1. Bi/AlSb(001) interface: r2SCAN with HSE06 band edges (remark: this method failed a lab check: a barrier's change between two contacts on one III–V crystal; this method failed a lab check: a barrier's change between two nitrides or other such compounds on Si or Ge) electron Schottky barrier 0.94 eV, hole Schottky barrier 0.63 eV
2. HfOs/H-terminated diamond(110) interface: r2SCAN with HSE06 band edges (remark: this method failed its lab check) electron Schottky barrier 4.83 eV, hole Schottky barrier 0.46 eV
3. Pb/diamond(110) interface: r2SCAN with HSE06 band edges (remark: this method failed its lab check) electron Schottky barrier 4.02 eV, hole Schottky barrier 1.28 eV; vs observed: Pb on C (diamond): Schottky barrier for holes = 0.8 eV ((001) face, hydrogen-terminated surface, I-V)
4. Tl/ZnSe(001) interface: r2SCAN with HSE06 band edges (remark: this method failed a lab check: a barrier's change between two contacts on one III–V crystal; this method failed a lab check: a barrier's change between two nitrides or other such compounds on Si or Ge) electron Schottky barrier 1.30 eV, hole Schottky barrier 0.99 eV
5. Ti₅Ge₃/6H-SiC(0001) interface: r2SCAN with HSE06 band edges (remark: this method failed its lab check) electron Schottky barrier 0.63 eV, hole Schottky barrier 2.28 eV
6. PdSi on Si(001), with segregated Pt: r2SCAN with HSE06 band edges (remark: this method failed its lab check) electron Schottky barrier 0.68 eV, hole Schottky barrier 0.44 eV
7. ThTe(110) (Pm-3m)/GaSb(110) (F-43m) interface: r2SCAN+rVV10 with HSE06 band edges (remark: this method failed a lab check: a barrier's change between two metals on one substrate) electron Schottky barrier 0.80 eV, hole Schottky barrier -0.18 eV
8. Sc₂Pt/InAlAs₂(001) interface: r2SCAN with HSE06 band edges (remark: this method failed its lab check) electron Schottky barrier 0.32 eV, hole Schottky barrier 1.04 eV
9. Ti2In5 on GaN(10-10): r2SCAN with HSE06 band edges (remark: this method failed its lab check) electron Schottky barrier 0.87 eV, hole Schottky barrier 2.28 eV
10. LaPt₂(111) (Fd-3m)/BaMg₂Bi₂(0001) (P-3m1) interface: r2SCAN+rVV10 with HSE06 band edges (remark: this method failed a lab check: a barrier's change between two metals on one substrate) electron Schottky barrier 0.55 eV
11. C54-TiSi₂(010)/Si(001) interface with In substituted for Si, sheet concentration of 1.35×10¹⁴ atoms/cm²: r2SCAN (remark: an idealized interface; this method failed its lab check) barrier height for electrons (Φ_B,n) 0.29 eV, p-type Schottky barrier height 0.49 eV
12. CuS₂/GaN(10-10) interface: r2SCAN with HSE06 band edges (remark: this method failed its lab check) electron Schottky barrier 1.13 eV, hole Schottky barrier 2.02 eV
13. ScNi₂/BAs(001) interface: r2SCAN with HSE06 band edges (remark: this method failed its lab check) electron Schottky barrier 1.06 eV, hole Schottky barrier 0.70 eV
14. NiSi/c-BN(001) interface: r2SCAN with HSE06 band edges (remark: this method failed its lab check) electron Schottky barrier 2.94 eV, hole Schottky barrier 2.84 eV
15. ScRu/O-terminated diamond(001) interface: r2SCAN with HSE06 band edges (remark: this method failed its lab check) electron Schottky barrier 3.96 eV, hole Schottky barrier 1.34 eV
16. MoO₂(010) (P2₁/c)/SiO₂(101) (I-42d) interface: r2SCAN+rVV10 with HSE06 band edges (remark: this method failed a lab check: a barrier's change between two metals on one substrate) electron Schottky barrier 3.54 eV, hole Schottky barrier 4.28 eV
17. Y₅Si₃/Si(111) interface, with Te segregated at the interface: r2SCAN with HSE06 band edges (remark: this method failed its lab check) electron Schottky barrier 0.26 eV, hole Schottky barrier 0.86 eV
18. Pm-3m Ti3InN(110) on I-42d ZnGeAs2(101): r2SCAN+rVV10 with HSE06 band edges (remark: this method failed a lab check: a barrier's change between two metals on one substrate) electron Schottky barrier 0.75 eV, hole Schottky barrier 0.27 eV
19. PrPt₂(110) (Fd-3m)/ZnS(110) (F-43m) interface: r2SCAN+rVV10 with HSE06 band edges (remark: this method failed a lab check: a barrier's change between two metals on one substrate; 4f levels left out) electron Schottky barrier 1.39 eV, hole Schottky barrier 2.01 eV
20. a-Al₀.₅Hf₀.₅O₁.₀₇N₀.₄₆/GaN stack: r2SCAN with hybrid band edges (remark: a learned potential made the glass; this method failed a lab check: barrier for electrons) conduction-band edge of Al₀.₅Hf₀.₅O₁.₀₇N₀.₄₆ above that of GaN 1.468 eV
21. Ni₃Si/Si(110) interface, with Se segregated at the interface: r2SCAN with HSE06 band edges (remark: this method failed its lab check) electron Schottky barrier 0.40 eV, hole Schottky barrier 0.72 eV
22. Pd₃Sn(110) (Pm-3m)/BAs(110) (F-43m) interface: r2SCAN+rVV10 with HSE06 band edges (remark: this method failed a lab check: a barrier's change between two metals on one substrate) electron Schottky barrier 1.44 eV, hole Schottky barrier 0.32 eV
23. Co(0001)–corundum-structured Ga₂O₃(0001) interface: r2SCAN+rVV10 with HSE06 band edges electron Schottky barrier 2.12 eV
24. interfacial C occupying an Ge-or-Si site in the NiSi₀.₅Ge₀.₅(10-1)/Si₀.₅Ge₀.₅(111) contact, sheet concentration of 1.88×10¹⁴ atoms/cm²: HSE06 (remark: another sort of site lies lower; a nearly equal site gives another shift; this method puts another site lower; an idealized interface; the same calculation in r2SCAN failed its lab check) barrier height for electrons (Φ_B,n) 0.68 eV, p-type Schottky barrier height 0.24 eV